Calculations on K₂HfH₆ (P6̄2m, hexagonal) with HSE06+BSE yield a binding energy E_bind of the lowest momentum-direct exciton of 1.065 eV, a first bright exciton energy EX of 4.192 eV and a refractive index n at 589 nm with electron-hole interaction of 2.164.
Calculations on Zr₃GeO₈ (I4̄2m, tetragonal) (shear strain of +1.5% between the [001] and [110] directions) with HSE06+BSE yield a binding energy E_bind of the lowest momentum-direct exciton of 0.561 eV, a first bright exciton energy EX of 5.495 eV and a refractive index n at 589 nm with electron-hole interaction of 2.236.
With HSE06+BSE, we obtain for NaSc2BiO6 (R3) a binding energy E_bind of the lowest momentum-direct exciton of 0.907 eV and a first bright exciton energy EX of 2.874 eV.
Calculations on LaTaO4 (I41/a) (at 1.5 GPa) with HSE06+BSE (remark: doubtful) yield a binding energy E_bind of the lowest momentum-direct exciton of 0.904 eV, a first bright exciton energy EX of 5.670 eV and a refractive index n at 589 nm with electron-hole interaction of 2.129.